Calculated properties

thermal ALD of Rh on Rh(111) from Rh(C2H4)2Cp, then CH3CH2I, then H2, doses: 10 Pa for 2 s then 100 Pa for 10 s then 100 Pa for 10 s, with 5 s purges
functional: a mean-field microkinetic model on optB88-vdW//rev-vdW-DF2 (worse than guessing on published processes)
remark: this model missed its lab check; the model has no sink for the precursor's carbon, so any that stays limits growth; self-limited growth
net areal density of Rh atoms added per cycle at 300 °C: 2.1 atoms/nm²